Calculated properties

According to MACE-MPA-0 (machine-learned potential), ordered BaSi₀.₂₅Ge₀.₇₅ [Cm] (+1.6% axial strain along [010] at fixed cross-section) has an E(ε) − E(0) of 1.273 meV/atom and a stress along the uniaxial loading direction (positive for tension) of 0.749 GPa.